Y3BiO4SeS (space group Amm2, orthorhombic)
functional: MACE-MPA-0 (machine-learned potential)
energy of formation: -2.62 eV/atom

Mg3CdH5F3 (space group Amm2, orthorhombic), neutral hydrogen monovacancy (site 2 of 2), simulation box of 24 atoms
functional: GGA-PBEsol
computed widest gap near the Fermi level: 0.738 eV
computed gap between filled and empty levels: 0.076 eV

HfGeZrTiO8 (space group C2, monoclinic), neutral copper interstitial, simulation box of 24 atoms
functional: r²SCAN
largest shift of a host atom: 0.371 Å

HfNbCN (space group R3m, rhombohedral), neutral antisite hafnium on the niobium sublattice, pure-element reservoirs, 28-atom supercell
functional: MACE-MPA-0 (machine-learned potential)
defect formation energy: -1.28 eV

BaCeO2F2 (space group R3m)
functional: GGA-PBE
shear modulus (Hill average): 30.62 GPa
Young's modulus (Hill average): 82.62 GPa
elastic constant C11: 123.1 GPa
elastic constant C12: 87.68 GPa
elastic constant C13: 64.43 GPa

molybdenum(001) slab (space group Im-3m, cubic), t_film = 9.5 Å
functional: WC
remark: doubtful: it includes the strain energy of another functional's geometry
surface energy: 3.46 J/m2
observed: Mo (Im-3m): mean surface energy = 2.6 J/m²

lanthanum platinum silicide LaPt2Si2 (space group I4/mmm, tetragonal), neutral carbon interstitial, simulation box of 25 atoms
functional: GGA-PBEsol
largest shift of a host atom: 0.564 Å

Mo3MnAl2 intermetallic (space group P4mm, tetragonal)
functional: GGA-PBEsol
density of states within about 0.4 eV of the Fermi level: 0.705 states/eV per atom

NaAlSi (space group P4/nmm), Ge substituting for Al, 1 in 8
functional: GGA-PBEsol
substitution energy: 0.56 eV

rhodium tantalum oxide RhTaO4 (space group I41md, tetragonal), (110) facet, t_film = 4.7 Å
functional: r²SCAN
surface energy: 1.35 J/m2

ordered Sn0.25Si0.25Ge0.5(11-20) slab (space group P3m1, trigonal), 4.1 Å thick hydrogen-passivated film
functional: GGA-PBEsol
ionization energy: 5.41 eV

ZrTiCS(11-20) slab (space group R3m, rhombohedral), t_film = 5.0 Å
functional: RPBE
remark: doubtful: it includes the strain energy of another functional's geometry
surface energy: 1.70 J/m2